Calculated properties

| Compound | Symmetry | System | Theory | Average volume per atom [Å³/atom] |
|---|---|---|---|---|
| PtCdIn8 | C222 | - | PBEsol | 25 |
| rhombohedral InAu4Sb | R3 | - | PBEsol | 20 |
| tetragonal TiHfO4 | P-4m2 | - | r²SCAN | 10 |
| monoclinic TiZrMg4O8 | C2/m | +4.5% uniaxial strain along [001] | PBEsol | 11 |